Calculated properties

Within PBEsol, VNbTaCN<sub>2</sub> (space group Pm) is found to have a density of states within about 0.4 eV of the Fermi level of 0.293 states/eV per atom and an energy of mixing from TaNbVN3 and TaNbVC3 in the P-6 structure of -23.95 meV/atom.